First-principles data

compound & space group & system & experimental value & theory & remark & result \\
\hline
alpha-silicon nitride & - & uniaxial strain ε = -2.4% along [0001] & - & LDA & - & hole effective mass m$_{h}$* harmonically averaged over directions 1.240 mₑ \\
Al2ScYO6 & P-3m1 & in the YLuAl2O6 lattice & - & revTPSS & - & hole effective mass m$_{h}$* harmonically averaged over directions 1.159 mₑ \\
SrCaZr$_{2}$O$_{6}$ & Cmmm & in the unit cell of BaCaZr$_{2}$O$_{6}$ & - & r2SCAN & - & hole effective mass m$_{h}$* harmonically averaged over directions 1.305 mₑ \\
MnS & R-3m & +2.4% biaxial strain in the (0001) plane & unstrained MnS (α, Fm-3m): ordered moment 5 μB (for Mn, 4.2 K) & PBEsol & - & hole effective mass m$_{h}$* harmonically averaged over directions 0.233 mₑ; largest local spin magnetic moment μ$_{spin}$ 3.977 Bohr magnetons; elastic strain energy 7.201 meV per atom; average in-plane normal stress (+ tensile, − compressive) 3.268 GPa \\
Sn$_{2}$GeSiO$_{8}$ & Pm & (001)-plane biaxial strain: +1.5% & - & PBEsol & - & hole effective mass m$_{h}$* harmonically averaged over directions 1.522 mₑ; elastic strain energy 4.114 meV per atom; average in-plane normal stress (+ tensile, − compressive) 4.492 GPa \\
TiSn3S7Se & P3m1 & - & - & LAK & - & hole effective mass m$_{h}$* harmonically averaged over directions 0.247 mₑ \\
ordered Hf$_{0.5}$Zr$_{0.5}$O$_{2}$ & P2$_{1}$/m & (001)-plane biaxial strain: +1.6% & - & PBEsol & doubtful & hole effective mass m$_{h}$* harmonically averaged over directions 1.206 mₑ \\
ordered Ge$_{0.3}$Si$_{0.7}$ & R3m & - & - & r2SCAN & - & hole effective mass m$_{h}$* harmonically averaged over directions 0.182 mₑ \\
Sn$_{3}$S$_{5}$Se & Cm & - & - & PBE+D3(BJ) & doubtful & hole effective mass m$_{h}$* harmonically averaged over directions 0.812 mₑ \\
GaAlBP3 & C2221 & +3% shear strain between [010] and [001] & - & PBEsol & - & hole effective mass m$_{h}$* harmonically averaged over directions 0.340 mₑ \\
Lu4AlNbO10 & Cc & +1.5% biaxial strain in the (001) plane & - & PBE & - & hole effective mass m$_{h}$* harmonically averaged over directions 3.924 mₑ; average in-plane normal stress (+ tensile, − compressive) 2.184 GPa \\
ordered Zr$_{0.25}$Ti$_{0.75}$O$_{2}$ & P$\bar{4}$m2 & (110)-plane biaxial strain: -1.2% & - & rev-vdW-DF2 & doubtful & hole effective mass m$_{h}$* harmonically averaged over directions 1.970 mₑ \\
Ge$_{2}$Sc$_{2}$S$_{2}$Te$_{3}$ & Cm & - & - & r2SCAN & - & hole effective mass m$_{h}$* harmonically averaged over directions 0.356 mₑ \\
InSbNAs & R3m & - & - & WC & doubtful: the gap is so narrow that the bands may be inverted & hole effective mass m$_{h}$* harmonically averaged over directions 0.224 mₑ \\
InGaO$_{3}$ & Cm & - & - & PBE & doubtful & hole effective mass m$_{h}$* harmonically averaged over directions 5.546 mₑ \\
SnPbSSe & Pm & uniaxial strain ∥ [010]: -2.25%, transverse dimensions constant & - & rev-vdW-DF2 & doubtful: the k-points may have missed a band edge, or a crossing of bands & hole effective mass m$_{h}$* harmonically averaged over directions 0.409 mₑ \\
Ca2ZrTiO4S2 & I4mm & - & - & LDA & doubtful & hole effective mass m$_{h}$* harmonically averaged over directions 0.996 mₑ \\
SnBiSbTe$_{4}$ & - & atomically thin sheet, ε$_{biax}$ = -3% in plane & - & PW91 & - & hole effective mass m$_{h}$* harmonically averaged over directions 0.167 mₑ \\
SnGeTe2 & - & sheet, +1% biaxial strain in its plane & - & GLLB-SC & - & hole effective mass m$_{h}$* harmonically averaged over directions 0.112 mₑ \\
ordered Sn$_{0.5}$Si$_{0.5}$O$_{2}$ & P2$_{1}$ & (010)-plane biaxial strain: +0.5% & - & PBE & doubtful & hole effective mass m$_{h}$* harmonically averaged over directions 4.395 mₑ \\
Sc5InN6 & Cmmm & +0.75% biaxial strain in the (100) plane & - & optB88-vdW & doubtful & hole effective mass m$_{h}$* harmonically averaged over directions 0.515 mₑ \\
GaAl7P8 & Pm & -2% uniaxial strain along [010] & - & optB88-vdW & - & hole effective mass m$_{h}$* harmonically averaged over directions 0.425 mₑ \\
ordered Al$_{0.75}$In$_{0.25}$N & Pm$\bar{3}$m & - & - & PBE & doubtful & hole effective mass m$_{h}$* harmonically averaged over directions 0.416 mₑ \\
InAl$_{2}$GaS$_{6}$ & R3 & (11$\bar{2}$0)-plane biaxial strain: +2.4% & - & revPBE & - & hole effective mass m$_{h}$* harmonically averaged over directions 0.629 mₑ \\
TiRuO$_{3}$ & R3c & - & - & PBE+D2 & - & hole effective mass m$_{h}$* harmonically averaged over directions 0.969 mₑ \\
zinc rhodium oxide (ZnRh$_{2}$O$_{4}$) & Fd$\bar{3}$m & - & - & PBEsol & - & hole effective mass m$_{h}$* harmonically averaged over directions 2.340 mₑ \\
SnGeSiO$_{6}$ & P2 & - & - & LDA & doubtful & hole effective mass m$_{h}$* harmonically averaged over directions 2.672 mₑ \\
orthorhombic barium titanate & - & - & - & r2SCAN & doubtful & hole effective mass m$_{h}$* harmonically averaged over directions 1.206 mₑ \\
HfGe3O8 & C2/m & - & - & PBEsol & - & hole effective mass m$_{h}$* harmonically averaged over directions 1.489 mₑ \\
Sc2Ge2Te5 & P-3m1 & - & - & LDA & - & hole effective mass m$_{h}$* harmonically averaged over directions 0.748 mₑ \\
MgGeO$_{2}$ & C2/m & - & - & LDA & - & hole effective mass m$_{h}$* harmonically averaged over directions 0.684 mₑ \\
Al2 As2 La1 Na1 & Pm, monoclinic & - & - & PBE & doubtful & hole effective mass m$_{h}$* harmonically averaged over directions 0.451 mₑ \\